According to PBEsol, a neutral Pb-on-Cd antisite in SrPbCdO2Cl2 [Cm] (28-atom cell, from the pure elements) has a ΔEf of 0.7 eV.
According to SevenNet-0+D3(BJ) (machine-learned potential), a neutral Al antisite on the Y site in Al3N6Sc2Y [P-3m1] (48-atom supercell, referenced to the pure elements) has a ΔEf of 0.8 eV.
At the r²SCAN level, ScGeNbO6 [P42nm] shows a lattice parameter a of 4.654 Å and a length of lattice vector c of 9.133 Å.
According to HSE06, PbSc [Pnma] has an electronic density of states near the Fermi level (within about 0.4 eV) of 0.518 states/eV per atom.